Simulation summary

* Hg3Cd [P6_3/mmc], on the lattice of Ag3Cd: revPBE+D3(BJ) (remark: doubtful) near-Fermi-level density of states (DOS, window half-width ≈ 0.2 eV) 0.256 states/eV per atom
* CdMnS2 [Cm]: PBE0 magnetic moment 0.00 μB/atom